Simulation summary

Calculations on the gas-phase dissociative ionization e⁻ + Sn(NHMe)(NEtMe) → Sn(NHMe) + NEtMe⁺ (rearranged) + 2 e⁻ with B2GP-PLYP-D3(BJ)//ωB97X-D3(BJ) (remark: not checked against measurements) yield a thermochemical threshold at 0 K of 7.86 eV. Calculations on the (558)[1-10] symmetric tilt CSL boundary (Σ = 57) in BCC Mo with PBEsol (remark: the same calculation in r2SCAN missed its lab check) yield a GB energy of 1.701 J m⁻². Calculations on the gas-phase DEA reaction C₃H₆ + e⁻ → CH₃CCH₂ + H⁻ (parent molecule: propene) with r2SCAN-D4//ωB97X-D3(BJ) (remark: not checked against measurements) yield a thermochemical threshold at 0 K of 3.62 eV. Calculations on gaseous Ni(EtCp)H (name: (ethylcyclopentadienyl)hydridonickel) with B2GP-PLYP-D3(BJ)//ωB97X-D3(BJ) (remark: not checked against measurements; spin-contaminated) yield an adiabatic ionization potential of 7.69 eV. With r2SCAN, we obtain for a nearest-neighbor Oᵢ–N(C) pair in 4H-silicon carbide (4H polytype, charge -1, Cs symmetry, local vibrational mode: the highest of 2 found about its light atoms) (remark: further local modes may be missing) an isotopic shift in harmonic frequency when the defect's ¹⁶O is replaced by ¹⁸O of -28.7 cm-1. Calculations on the point defect Niᵢ in tetragonal hafnium dioxide with G0W0@r2SCAN + r2SCAN relaxation energies (remark: a lower state may be missing; less sure for a partly filled d or f shell; the host's gap may be too narrow; not converged with the cell's size; not checked against measurements) yield a transition level (0/−2) above Ev of 5.19 eV. With r2SCAN+rVV10 on rescaled rev-vdW-DF2 geometries, we obtain for inward H diffusion at Rh(111) (the most weakly bound atom of an adsorbed layer of 10.6 H atoms/nm² (6 per cell), with the others left on the surface, from its most stable site on the surface to that up to 2.15 Å deep) (remark: not checked against measurements; the slab may have a lower magnetic state) an overall barrier height excluding zero-point energy of 0.85 eV. Calculations on an interstitial In atom in organosilicate glass (SiCOH) with a single methyl group per Si (mean over cells' lowest sites) with r2SCAN+rVV10 on r2SCAN geometries (remark: not checked against measurements; the glass is a bond-switching model; inside a band) yield a double donor level (+2/+1) above Ev of -0.61 eV. Calculations on a Zn atom (bonded to 4 O at 1.92 to 2.01 Å) in InGaZnO₄ (amorphous) (defect-free, quenched sample 4) with r2SCAN (remark: such values missed their lab check; a learned potential made the glass; the sign means little, as η is near 1) yield a C_Q(⁶⁷Zn) of -18.4 MHz and a ηQ of 0.96. With RPBE on rescaled r2SCAN geometries, we obtain for an unsupported (111) film with a thickness of 1.13 nm, made of cubic PtAl in P2₁3, #198 (16 atomic layers, unlike faces with the top one Pt-terminated and cut 0.87 Å above the next Al layer) a density of states at the Fermi level of 0.291 states/(eV atom). With r2SCAN, we obtain for O at a vacancy trap on the Si sublattice of orthorhombic TiSi₂ (titanium disilicide) in Fddd, #70 (O next to 1 Si and 2 Ti, including the vacancy's formation, O taken from O2 gas, removed Si referred to the pure element) (remark: not checked against measurements) an E_sol (no ZPE) of -0.59 eV and a heat of solution with zero-point correction of -0.56 eV. Calculations on gaseous C2F5CN (name: pentafluoropropionitrile) with binary-encounter-Bethe (BEB) theory on Hartree-Fock orbitals with an ωB97M-V threshold (remark: its ionization threshold is unsure) yield a peak electron-impact TICS of 9.62 Å². Calculations on an adsorbed tungsten cluster of 2 atoms on single-layer MoSe₂ (lowest form found, unreacted with the surface) with r2SCAN+rVV10 (remark: this method missed its lab check; rests on an intact structure that is metastable against reacting with the surface) yield a binding energy per atom relative to isolated adatoms (positive = bound) of 1.27 eV, a detachment energy of one atom to an isolated adatom of 2.54 eV, a formation energy per atom relative to the bulk metal of 5.51 eV and a binding energy per atom relative to free atoms (positive = bound) of 2.85 eV. With harmonic transition-state theory on rev-vdW-DF2, we obtain for CNC(CH₂)NC* dissociation into CNCNC* and CH₂* on Ni(111) (remark: this method missed its lab check on barriers) a log10(k1/s⁻¹), forward step, T = 200 °C of -5.6, a log10(k1/s⁻¹), forward step, T = 300 °C of -2.4, a log10(k1/s⁻¹), forward step, T = 400 °C of -0.2 and a lg(k_rev/s⁻¹) at 300 °C, site-normalised, unit coverages of 9.4. Calculations on an F atom (in C2F3O2; bonded to C; one of 3 alike) of reacted CF3COOH (split into C2F3O2 (on Al) and H (on O)) on amorphous Al₂O₃ surface with OH at an areal density of 7.2 nm⁻² (coverage 0.90 per nm²) with r2SCAN ΔSCF on r2SCAN+rVV10 geometries (remark: not checked against measurements; one small patch, and a learned potential made the glass; the surface is metastable, as it has a lower form; other products may be lower) yield a chemical shift ΔEb of the fluorine 1s binding energy relative to fluorine bonded to carbon in CF₃COOH vapour of -1.06 eV, an initial-state F 1s chemical shift referenced to C-bonded F in the free CF₃COOH molecule of -0.32 eV and a F 1s final-state shift (screening part only) vs. C-bonded F in CF₃COOH(g) of -0.74 eV. With ωB97X-D3(BJ), we obtain for gaseous Si(OCH2)(OCH3)2(CH2CH2CH3) a permanent dipole moment of 1.43 D. With harmonic transition-state theory on rev-vdW-DF2, we obtain for the reaction SiH2CH3* → SiHCH3* + H* on Si-terminated tetragonal MoSi2(112) (remark: this method missed its lab check on barriers; the saddle has no imaginary mode on a rigid slab) a log10(k1/s⁻¹), forward step, T = 200 °C of 8.9, a log10(k1/s⁻¹), forward step, T = 300 °C of 9.3, a log10(k1/s⁻¹), forward step, T = 400 °C of 9.6 and a lg(k_rev/s⁻¹) at 300 °C, site-normalised, unit coverages of 7.0. With transition-state theory on PBEsol with r2SCAN+rVV10's prefactor, we obtain for a single Mo adatom on monolayer WSe₂ (remark: the same calculation in r2SCAN+rVV10 missed its lab check on barriers) a site-to-site jump frequency per path along the easiest direction at 25 °C of 7.7e+08 s⁻¹, a site-to-site jump frequency per path along the easiest direction at 100 °C of 3.5e+09 s⁻¹, a site-to-site jump frequency per path along the easiest direction at 250 °C of 2e+10 s⁻¹ and a site-to-site jump frequency per path along the easiest direction at 400 °C of 5.1e+10 s⁻¹. Calculations on gas-phase dissociative attachment (e + B(SH) → SH + B⁻) with B2GP-PLYP-D3(BJ)//ωB97X-D3(BJ) (remark: not checked against measurements) yield a thermochemical threshold at 0 K of 3.77 eV. Calculations on the etch step (*O)3Si(NH2) + HF(g) + H2O(g) → (*O)2SiF(NH2) + *OH + H2O(g) (HF breaking the Si-O back bond, with H2O as the proton's relay) on α-cristobalite SiO2(101) with 4.9 single silanols per nm² (1.63 nm² cell) with r2SCAN+rVV10 (remark: not checked against measurements; a better way to the gas may need less) yield an energy required to desorb the volatile reaction product of 0.52 eV. With r2SCAN on r2SCAN+rVV10 geometries, we obtain for a surface Ti atom (bonded to 5 N, and to O of the adsorbate; 0.1 Å below the adsorbate-free surface's top heavy atom; one of 2 alike) beside the adsorbed product of the step Ru(dmbd)(CO)3 → Ru(dmbd)(CO)2* + CO* (dmbd = 2,3-dimethylbutadiene) on bare, unpassivated (100) TiN (coverage 0.86 per nm²) (remark: the product may have lower forms) a Bader charge on Ti in the ground state of 1.89 e, a QTAIM charge of Ti in the presence of the core hole, including the hole's charge of 1.51 e and an initial-state ΔBE(Ti 2p3/2) range across like atoms (max − min) of 0.13 eV. With RPBE//rev-vdW-DF2, we obtain for Zn(C₂H₅)(acac)* on Co(0001) (acac: acetylacetonate) (remark: the same calculation in rev-vdW-DF2 missed its lab check; a bond is so stretched that an adsorbate may be little more than its pieces; some starts fell apart, so it may be short-lived) a binding energy to the surface (negative if bound) of 0.71 eV and a formation energy w.r.t. Zn(s) + CH₄(g) + H₂O(g) + H₂(g) of 8.50 eV. With r2SCAN+rVV10//rev-vdW-DF2, we obtain for an adlayer of CH on Al/Rh-terminated RhAl(110) (1.01 nm² cell) (remark: not checked against measurements) a mean formation energy per adsorbate at 1.0 per nm², against CH₄(g) and H₂(g) of 1.83 eV, a mean formation energy per adsorbate at 4.0 per nm², against CH₄(g) and H₂(g) of 1.89 eV, a mean formation energy per adsorbate at 5.9 per nm², against CH₄(g) and H₂(g) of 2.11 eV, a mean formation energy per adsorbate at 7.9 per nm², against CH₄(g) and H₂(g) of 2.19 eV and a mean formation energy per adsorbate at 9.9 per nm², against CH₄(g) and H₂(g) of 2.25 eV. Calculations on the 180° domain wall on (10-10) in wurtzite Ga0.917In0.083N (the zigzag inversion boundary IDB*, one random arrangement of 216 sites) with r2SCAN+rVV10 yield a cell length a (monodomain) of 3.206 Å and a unit-cell edge c of a single domain of 5.219 Å.